Ti5WCo4 (P4/mmm); PET-OMat-S (machine-learned potential) (remark: without LO-TO splitting); highest phonon wavenumber at q = 0 (without LO–TO splitting): 314 1/cm
monoclinic Cr2SrO5 (P21/m), on the lattice of SrV2O5; HSE (remark: doubtful); theoretical bandgap energy: 1.85 eV